{"compound": "Bi2SSeTe", "space_group": "R3m", "method": "DFT (LDA)", "calculated electronic band gap [eV]": 0.7}